Computed values

* TaWV2S8 (Pmm2), +2.4% biaxial strain in the (010) plane, other dimensions held: DFT-LDA density of states within about 0.4 eV of the Fermi energy 0.628 states/eV per atom, maximum local spin moment 0.050 μB
* trigonal Ge₁₁C (P3m1): r2SCAN meta-GGA density of states within about 0.4 eV of the Fermi energy 0.085 states/eV per atom
* cubic PtNi₃Si₈ (Pm3̄m): HSE06 hybrid DFT density of states within about 0.4 eV of the Fermi energy 0.192 states/eV per atom, mixing energy relative to NiSi₂ and PtSi₂ in the Fm3̄m structure 21.26 meV per atom
* tetragonal PbHgCuLiTe₄ (I4̄): optB86b-vdW density of states within about 0.4 eV of the Fermi energy 0.327 states/eV per atom
* trigonal Cu₂Mg₂Eu₃P₄ (P3̄m1), on the lattice of Ba3Mg2Cu2P4: r2SCAN meta-GGA density of states within about 0.4 eV of the Fermi energy 1.668 states/eV per atom, spin polarization near E_F 98.65 %, maximum local spin moment 6.945 μB
* Fe2CoSi (I-4m2): DFT (PBEsol) density of states within about 0.4 eV of the Fermi energy 0.577 states/eV per atom, spin polarization near E_F 7.35 %, maximum local spin moment 2.625 μB
* TaMnPt2 (Fmmm): PBEsol+SOC density of states within about 0.4 eV of the Fermi energy 0.630 states/eV per atom, maximum local spin moment 2.920 μB, magnitude of the largest atomic orbital magnetic moment 0.023 μB
* Pb5SnS5Te (P3m1), -1% biaxial strain in the (11-20) plane: DFT-LDA density of states within about 0.4 eV of the Fermi energy 0.071 states/eV per atom
* orthorhombic PbBiZr₂La₂ (Imma): HSE06 hybrid DFT density of states within about 0.4 eV of the Fermi energy 0.793 states/eV per atom, mixing energy relative to LaZrBi and LaZrPb in the P4/nmm structure -5.267 meV per atom
* MgYAg2 (P4/mmm): OFR2 density of states within about 0.4 eV of the Fermi energy 0.583 states/eV per atom
* Ba3SrZnCd (Amm2): r2SCAN meta-GGA density of states within about 0.4 eV of the Fermi energy 0.925 states/eV per atom, highest phonon frequency at q = 0 for the cell used in the calculation 104.1 1/cm, mixing energy relative to Ba₄ZnCd and Sr₄ZnCd in the Cmmm structure 2.167 meV per atom
* monoclinic RhCoNb₁₀ (C2/m), -1.5% biaxial strain in the (100) plane: rVV10 density of states within about 0.4 eV of the Fermi energy 0.896 states/eV per atom
* SnSi6C2Ge5 (R3m): r2SCAN meta-GGA density of states within about 0.4 eV of the Fermi energy 0.058 states/eV per atom
* BaMgAl2Ga (F222): DFT-LDA density of states within about 0.4 eV of the Fermi energy 0.355 states/eV per atom, mixing energy relative to BaMgGa₃ and BaMgAl₃ in the I4̄m2 structure 28.25 meV per atom
* orthorhombic TiW₂HfO₈ (Cmmm): r2SCAN meta-GGA density of states within about 0.4 eV of the Fermi energy 0.379 states/eV per atom, Hill shear modulus 114.7 GPa, Young's modulus E in the Hill approximation 301.3 GPa, VRH Poisson's ratio 0.313, polycrystalline longitudinal sound velocity 6.921 km/s, transverse acoustic velocity v_T in polycrystalline form 3.611 km/s
* tetragonal AgBaO₂ (P4/mmm): HSEsol density of states within about 0.4 eV of the Fermi energy 0.129 states/eV per atom